Computed values

compound	space group	method	m$_e$* [m_0]
KGaPo$_2$	I4/mcm	r2SCAN+D3(BJ)-ATM	0.23
Ba$_2$PbF$_6$	Immm	GLLB-SC	1.10
AcHO$_2$	P2$_1$	DFT-PBEsol	0.37
KFeAlH$_6$	C2	v2-sregTM	1.46